Relaxed structures from a DFT study of the etch step (*Ge)2SiCl2 → the surface without it + SiCl2(g) (SiCl2 leaving; once the site has reacted with 1 HCl) on Si0.5Ge0.5(100)-(2×1), with one Cl on each dimer atom

They can include metastable forms, forms that only their symmetry keeps from distorting, and reference structures, such as a clean host or a free molecule. Many lattices were held, and may come from another functional. Learned potentials proposed many of the starting structures, and made any amorphous part.

A slab (9 Cl, 28 Ge, 17 H and 28 Si atoms), relaxed in r2SCAN+rVV10 with the first 32 atoms held:
82
Lattice="11.0667 0 0 0 11.0667 0 0 0 27.5" pbc="T T F"
H 3.596 0.844 6.008
H 9.13 0.837 6.005
H 4.705 1.918 6.013
H 10.255 1.961 6.027
H 0.814 3.578 6.035
H 6.37 3.603 6.013
H 1.926 4.693 6.019
H 7.489 4.716 6.039
H 9.122 6.337 6.039
H 3.593 6.367 6
H 4.722 7.495 6.027
H 10.248 7.492 6.04
H 0.82 9.111 6.042
H 6.348 9.117 6.04
H 1.931 10.231 6.012
H 7.464 10.232 6.009
Ge 2.767 0 6.954
Ge 8.3 0 6.954
Si 0 2.767 6.954
Ge 5.533 2.767 6.954
Ge 2.767 5.533 6.954
Si 8.3 5.533 6.954
Si 0 8.3 6.954
Si 5.533 8.3 6.954
Si 1.383 1.383 8.337
Ge 6.917 1.383 8.337
Si 4.15 4.15 8.337
Ge 9.683 4.15 8.337
Si 1.383 6.917 8.337
Si 6.917 6.917 8.337
Ge 4.15 9.683 8.337
Ge 9.683 9.683 8.337
Si 2.717 2.812 9.674
Si 0.054 5.512 9.709
Ge 5.545 5.522 9.721
Ge 2.742 8.277 9.735
Si 8.258 8.297 9.681
Si 5.542 11.052 9.709
Ge 0.011 0.034 9.758
Ge 8.331 2.759 9.78
Ge 4.108 1.387 10.991
Ge 9.661 6.899 11
Si 1.364 4.128 11.147
Si 6.956 4.179 11.093
Si 1.391 9.683 11.084
Ge 6.899 9.661 11.147
Si 9.749 1.434 11.186
Ge 4.127 6.883 11.188
Ge 5.53 2.789 12.374
Si 8.299 5.561 12.426
Ge 11.037 8.305 12.417
Si 2.76 11.05 12.378
Ge 8.354 0.048 12.534
Si 0.045 2.766 12.598
Ge 2.715 5.483 12.647
Si 5.484 8.279 12.568
Si 6.872 6.846 13.812
Si 4.095 9.728 13.807
Si 9.775 9.745 13.848
Si 1.473 1.296 13.859
Ge 6.871 1.422 13.88
Ge 9.658 4.227 13.916
Ge 4.211 4.057 13.995
Ge 1.275 6.97 13.995
Si 5.123 0.335 15.049
H 9.637 6.981 15.016
Ge 8.526 8.09 14.989
Ge 3.396 2.035 15.145
Ge 2.25 8.896 15.123
Si 0.485 10.635 15.103
Ge 7.754 3.314 15.154
Si 6.03 5.089 15.152
Si 11.016 5.546 15.399
Cl 1.39 4.195 16.011
Cl 5.646 10.847 16.939
Cl 11.018 0.104 17.002
Cl 8.079 8.55 17.04
Cl 5.579 5.651 17.065
Cl 8.252 2.796 17.197
Cl 2.772 8.416 17.171
Cl 3.168 2.105 17.313
Cl 10.32 6.052 17.263

A slab (9 Cl, 28 Ge, 17 H and 28 Si atoms), relaxed in r2SCAN+rVV10 with the first 32 atoms held:
82
Lattice="11.0667 0 0 0 11.0667 0 0 0 27.5" pbc="T T F"
H 3.596 0.844 6.008
H 9.13 0.837 6.005
H 4.705 1.918 6.013
H 10.255 1.961 6.027
H 0.814 3.578 6.035
H 6.37 3.603 6.013
H 1.926 4.693 6.019
H 7.489 4.716 6.039
H 9.122 6.337 6.039
H 3.593 6.367 6
H 4.722 7.495 6.027
H 10.248 7.492 6.04
H 0.82 9.111 6.042
H 6.348 9.117 6.04
H 1.931 10.231 6.012
H 7.464 10.232 6.009
Ge 2.767 0 6.954
Ge 8.3 0 6.954
Si 0 2.767 6.954
Ge 5.533 2.767 6.954
Ge 2.767 5.533 6.954
Si 8.3 5.533 6.954
Si 0 8.3 6.954
Si 5.533 8.3 6.954
Si 1.383 1.383 8.337
Ge 6.917 1.383 8.337
Si 4.15 4.15 8.337
Ge 9.683 4.15 8.337
Si 1.383 6.917 8.337
Si 6.917 6.917 8.337
Ge 4.15 9.683 8.337
Ge 9.683 9.683 8.337
Si 2.722 2.816 9.666
Si 0.062 5.515 9.697
Ge 5.548 5.521 9.739
Ge 2.741 8.274 9.742
Si 8.259 8.301 9.67
Si 5.541 11.054 9.704
Ge 0.007 0.024 9.768
Ge 8.32 2.761 9.785
Ge 4.121 1.399 10.988
Ge 9.619 6.856 10.971
Si 1.364 4.12 11.125
Si 6.961 4.186 11.124
Si 1.379 9.651 11.11
Ge 6.904 9.672 11.13
Si 9.741 1.431 11.181
Ge 4.13 6.903 11.212
Ge 5.528 2.796 12.409
Ge 10.935 8.282 12.412
Si 2.757 11.061 12.363
Ge 8.318 0.068 12.536
Si 8.367 5.503 12.465
Si 11.046 2.832 12.552
Si 5.535 8.29 12.573
Ge 2.729 5.458 12.653
Si 1.439 1.378 13.754
Si 6.948 6.863 13.8
Si 9.714 9.737 13.849
Si 4.243 9.854 13.785
Ge 6.951 1.526 13.938
Ge 4.25 4.111 14.048
Ge 10 4.503 14.004
Ge 1.224 6.93 13.962
Ge 2.239 9.056 14.764
Si 0.443 10.729 14.98
Si 5.142 0.491 15.089
Ge 3.311 2.101 15.109
Ge 8.006 3.449 15.067
Si 6.155 5.103 15.141
Ge 8.568 8.062 15.078
H 9.644 6.986 15.317
Si 1.107 6.507 16.34
Cl 2.447 5.072 16.79
Cl 10.989 0.03 16.926
Cl 5.463 10.942 17.014
Cl 5.819 5.66 17.092
Cl 2.148 8.28 17.099
Cl 7.957 8.678 17.061
Cl 2.788 2.031 17.23
Cl 8.315 2.864 17.155
Cl 10.619 6.277 17.614

A slab (9 Cl, 28 Ge, 17 H and 28 Si atoms), relaxed in r2SCAN+rVV10 with the first 32 atoms held:
82
Lattice="11.0667 0 0 0 11.0667 0 0 0 27.5" pbc="T T F"
H 3.596 0.844 6.008
H 9.13 0.837 6.005
H 4.705 1.918 6.013
H 10.255 1.961 6.027
H 0.814 3.578 6.035
H 6.37 3.603 6.013
H 1.926 4.693 6.019
H 7.489 4.716 6.039
H 9.122 6.337 6.039
H 3.593 6.367 6
H 4.722 7.495 6.027
H 10.248 7.492 6.04
H 0.82 9.111 6.042
H 6.348 9.117 6.04
H 1.931 10.231 6.012
H 7.464 10.232 6.009
Ge 2.767 0 6.954
Ge 8.3 0 6.954
Si 0 2.767 6.954
Ge 5.533 2.767 6.954
Ge 2.767 5.533 6.954
Si 8.3 5.533 6.954
Si 0 8.3 6.954
Si 5.533 8.3 6.954
Si 1.383 1.383 8.337
Ge 6.917 1.383 8.337
Si 4.15 4.15 8.337
Ge 9.683 4.15 8.337
Si 1.383 6.917 8.337
Si 6.917 6.917 8.337
Ge 4.15 9.683 8.337
Ge 9.683 9.683 8.337
Si 2.72 2.821 9.663
Si 0.061 5.513 9.701
Ge 5.548 5.519 9.737
Ge 2.738 8.276 9.74
Si 8.263 8.3 9.668
Si 5.544 11.054 9.705
Ge 0.005 0.027 9.769
Ge 8.322 2.756 9.789
Ge 4.12 1.408 10.978
Ge 9.618 6.856 10.975
Si 1.358 4.114 11.132
Si 6.959 4.183 11.122
Si 1.378 9.656 11.109
Ge 6.921 9.677 11.128
Si 9.744 1.429 11.193
Ge 4.126 6.902 11.204
Si 2.753 0.015 12.35
Ge 5.53 2.791 12.409
Ge 10.939 8.283 12.412
Si 8.359 5.503 12.464
Si 5.54 8.293 12.545
Ge 8.335 0.06 12.561
Si 11.044 2.83 12.574
Ge 2.726 5.456 12.647
Si 4.27 9.881 13.731
Si 1.43 1.362 13.78
Si 6.924 6.86 13.786
Ge 6.962 1.535 13.946
Si 9.725 9.712 13.878
Ge 4.238 4.104 14.038
Ge 9.996 4.521 14.013
Ge 1.239 6.942 13.958
Ge 2.306 9.046 14.711
Si 0.479 10.678 15.01
Si 5.147 0.495 15.078
Ge 3.313 2.097 15.112
Ge 7.999 3.47 15.078
Si 6.124 5.107 15.135
Ge 8.54 8.036 15.076
H 9.566 6.923 15.361
Si 1.161 6.618 16.362
Cl 2.066 4.899 16.877
Cl 2.616 8.149 16.96
Cl 7.856 8.691 17.022
Cl 5.432 10.932 17.003
Cl 0.022 10.967 16.986
Cl 5.694 5.657 17.07
Cl 2.835 2.011 17.246
Cl 8.321 2.876 17.162
Cl 10.744 6.946 17.695

A slab (9 Cl, 28 Ge, 17 H and 28 Si atoms), relaxed in r2SCAN+rVV10 with the first 32 atoms held:
82
Lattice="11.0667 0 0 0 11.0667 0 0 0 27.5" pbc="T T F"
H 3.596 0.844 6.008
H 9.13 0.837 6.005
H 4.705 1.918 6.013
H 10.255 1.961 6.027
H 0.814 3.578 6.035
H 6.37 3.603 6.013
H 1.926 4.693 6.019
H 7.489 4.716 6.039
H 9.122 6.337 6.039
H 3.593 6.367 6
H 4.722 7.495 6.027
H 10.248 7.492 6.04
H 0.82 9.111 6.042
H 6.348 9.117 6.04
H 1.931 10.231 6.012
H 7.464 10.232 6.009
Ge 2.767 0 6.954
Ge 8.3 0 6.954
Si 0 2.767 6.954
Ge 5.533 2.767 6.954
Ge 2.767 5.533 6.954
Si 8.3 5.533 6.954
Si 0 8.3 6.954
Si 5.533 8.3 6.954
Si 1.383 1.383 8.337
Ge 6.917 1.383 8.337
Si 4.15 4.15 8.337
Ge 9.683 4.15 8.337
Si 1.383 6.917 8.337
Si 6.917 6.917 8.337
Ge 4.15 9.683 8.337
Ge 9.683 9.683 8.337
Si 2.748 2.783 9.657
Si 0.063 5.504 9.688
Ge 5.546 5.528 9.747
Ge 2.747 8.282 9.732
Si 8.238 8.319 9.668
Si 5.541 11.056 9.715
Ge 0.003 0.036 9.789
Ge 8.32 2.755 9.782
Ge 9.651 6.909 10.924
Ge 4.127 1.38 11.028
Si 1.403 4.099 11.083
Si 6.964 4.168 11.116
Si 1.394 9.659 11.1
Si 9.699 1.432 11.223
Ge 4.145 6.94 11.212
Ge 6.89 9.683 11.162
Ge 5.554 2.781 12.436
Si 8.362 5.567 12.386
Ge 11.036 8.223 12.394
Si 2.771 11.017 12.399
Si 0.043 2.804 12.542
Ge 8.316 0.03 12.616
Ge 2.711 5.486 12.578
Si 5.511 8.328 12.635
Si 1.395 1.277 13.778
Si 6.981 6.872 13.783
Si 9.755 9.633 13.832
Ge 9.97 4.517 13.884
Si 4.054 9.72 13.923
Ge 6.888 1.469 14.028
Ge 4.228 4.168 13.978
Ge 1.024 6.618 13.958
Ge 3.213 2.215 15.016
Si 0.437 10.583 15.046
Ge 7.97 3.48 15.146
Si 6.123 5.147 15.113
Ge 8.505 8.101 15.15
Ge 2.074 8.711 15.056
Si 4.948 0.494 15.213
H 9.369 7.194 16.045
Cl 7.287 9.298 16.498
Si 2.089 5.365 17.016
Cl 5.755 5.756 17.033
Cl 10.971 11.064 16.967
Cl 2.439 2.677 17.053
Cl 5.045 0.292 17.25
Cl 8.293 2.941 17.221
Cl 2.585 8.352 17.157
Cl 0.026 5.286 17.426
Cl 2.852 5.41 18.953

A slab (7 Cl, 28 Ge, 17 H and 27 Si atoms), relaxed in r2SCAN+rVV10 with the first 32 atoms held:
79
Lattice="11.0667 0 0 0 11.0667 0 0 0 27.5" pbc="T T F"
H 3.596 0.844 6.008
H 9.13 0.837 6.005
H 4.705 1.918 6.013
H 10.255 1.961 6.027
H 0.814 3.578 6.035
H 6.37 3.603 6.013
H 1.926 4.693 6.019
H 7.489 4.716 6.039
H 9.122 6.337 6.039
H 3.593 6.367 6
H 4.722 7.495 6.027
H 10.248 7.492 6.04
H 0.82 9.111 6.042
H 6.348 9.117 6.04
H 1.931 10.231 6.012
H 7.464 10.232 6.009
Ge 2.767 0 6.954
Ge 8.3 0 6.954
Si 0 2.767 6.954
Ge 5.533 2.767 6.954
Ge 2.767 5.533 6.954
Si 8.3 5.533 6.954
Si 0 8.3 6.954
Si 5.533 8.3 6.954
Si 1.383 1.383 8.337
Ge 6.917 1.383 8.337
Si 4.15 4.15 8.337
Ge 9.683 4.15 8.337
Si 1.383 6.917 8.337
Si 6.917 6.917 8.337
Ge 4.15 9.683 8.337
Ge 9.683 9.683 8.337
Si 2.747 2.782 9.661
Si 0.06 5.504 9.69
Ge 5.542 5.531 9.748
Ge 2.745 8.286 9.735
Si 8.233 8.323 9.666
Si 5.541 11.052 9.713
Ge 0.001 0.04 9.785
Ge 8.325 2.755 9.779
Ge 9.643 6.912 10.923
Ge 4.125 1.369 11.025
Si 1.397 4.098 11.086
Si 6.968 4.168 11.106
Si 1.396 9.674 11.097
Si 9.698 1.431 11.227
Ge 4.139 6.944 11.22
Ge 6.886 9.682 11.167
Ge 5.572 2.763 12.411
Si 8.347 5.577 12.386
Ge 11.021 8.251 12.377
Si 2.77 11.02 12.415
Ge 8.313 0.03 12.622
Si 0.047 2.794 12.551
Ge 2.699 5.487 12.584
Si 5.504 8.331 12.645
Si 1.405 1.28 13.808
Si 6.964 6.869 13.8
Si 9.751 9.637 13.846
Ge 4.233 4.129 13.923
Ge 9.943 4.504 13.867
Ge 0.982 6.645 13.924
Si 4.04 9.711 13.938
Ge 6.879 1.46 14.034
Ge 3.206 2.242 15.068
Ge 7.944 3.49 15.147
Si 6.075 5.138 15.107
Ge 2.071 8.686 15.103
Si 0.44 10.575 15.061
Si 4.928 0.499 15.223
Ge 8.508 8.088 15.156
H 9.395 7.165 16.015
Cl 7.327 9.248 16.561
Cl 10.98 0.015 16.976
Cl 2.53 2.847 17.042
Cl 5.618 5.714 17.019
Cl 8.34 3.01 17.225
Cl 2.621 8.347 17.175
Cl 5.077 0.284 17.253
